First-principles data

formula  case  method  remark  result
gaseous Cu(NH2)  name: amidocopper  B2GP-PLYP-D3(BJ)//ωB97X-D3(BJ)  not checked against measurements  vertical ionization energy 8.49 eV; adiabatic ionization energy 7.96 eV; vertical electron affinity 0.64 eV; adiabatic electron affinity 0.66 eV; anion vertical detachment energy 0.72 eV
shorted TiN/BaTiO₃/TiN ferroelectric capacitor (tetragonal P4mm film, all layers (001)-oriented)  17 cation planes thick, ending in BaO, rock-salt TiN strained to fit the film, abrupt single-domain model  TASK on r2SCAN+rVV10 geometries  not checked against measurements; the electrode is strained by up to 6.1%; carriers spilled into the film in r2SCAN+rVV10, so barriers and fields reflect a pinned band edge, not the interface  out-of-plane electric field in the film (negative if it opposes the polarization) 1.5 MV/cm
aqueous cleavage of the Si-Ge bond of Si(OSiH3)3-GeH3 (a cluster model of SiGe under its native oxide) by HF  3 added explicit waters, c(etchant) = 1 mol/L, along the associative path  ωB97M-V/SMD//B3LYP-D4  this method missed its lab check  Gibbs energy of the reactant complex relative to the separated reactants (25 °C) 36.6 kJ/mol; Gibbs energy of the first transition state relative to the separated reactants (Si-F forms and H transfer, 25 °C) 60.1 kJ/mol; Gibbs energy of the first intermediate relative to the separated reactants (adduct, 25 °C) 53.4 kJ/mol; Gibbs energy of the second transition state relative to the separated reactants (Si-Ge breaks, 25 °C) 77.6 kJ/mol; Gibbs energy of the product complex relative to the separated reactants (25 °C) -83.0 kJ/mol
bare (111)-oriented iridium surface  Si atom (bonded to 2 N and 2 C) of intact adsorbed SiMe2(NMe2)2, 0.98 nm⁻² coverage  r2SCAN on r2SCAN+rVV10 geometries  the hole is probably overscreened in this small cell  Bader charge of Si (with the core hole, counting its charge) 2.26 e; adsorbate's gain of Bader electrons with the core hole (which overstates the charge transfer) 0.51